- bixbyite In2O3 in Ia-3, Mo on In's site next to interstitial F, charge 0, spin 1, on the In site with 6 O at a mean 2.19 Å, about C1 symmetry, nucleus: In with 6 O at 2.13 to 2.23 Å, 3.4 Å from the atom with the most spin: r2SCAN on HSE06 geometries ¹¹⁵In nuclear quadrupole coupling constant 110 MHz, Voronoi atomic spin population ρ 0.009 electrons